Al2CuTi3 [P2/m, no. 10] | PET-OMat-S (machine-learned potential) | bulk modulus: 113 GPa
CdZn2Se3 [P3m1], at 1.5 GPa | Stillinger-Weber (force field) (remark: without LO-TO splitting) | highest zone-center phonon frequency: 333 cm⁻¹
Sc3N2 [P-3m1, no. 164] | r2SCAN | lowest optical phonon at the zone centre (negative if imaginary): 151.7 cm⁻¹
GaAlW2S8 [Cm, no. 8] | optB88-vdW | density of states within about 0.4 eV of the Fermi level: 0.186 states/eV per atom
PdCu4La [F-43m, no. 216] | HSE06 | volume: 16 Å³ per atom
MgAg2SiS3Se [Cm, no. 8] | r2SCAN (remark: doubtful) | hole mass (harmonic mean over directions): 0.983 m_e
Ni2SrAs2 [I4/mmm, no. 139], +3% biaxial strain in the (100) plane, other dimensions held | PBEsol | density of states within about 0.2 eV of the Fermi level: 0.613 states/eV per atom | energy relative to the unstrained cell: 16.34 meV/atom | mean in-plane stress, positive in tension: 4.497 GPa
BiLiSr [I41md, no. 109] | r2SCAN (remark: without LO-TO splitting) | highest zone-center phonon frequency: 382 cm⁻¹